Simulation summary

HSE06 run on m-HfO2, F–Si complex (F_O–Si_Hf), charge 0, spin 1/2, on the O site with 3 Hf at a mean 2.08 Å, about C1 symmetry, nucleus: O with 3 Hf at 2.09 to 2.16 Å, 2.49 Å from the atom with the most spin (remark: the sign means little, as η is near 1) finished: e²qQ/h for ¹⁷O = 0.47 MHz, EFG asymmetry parameter η = 0.97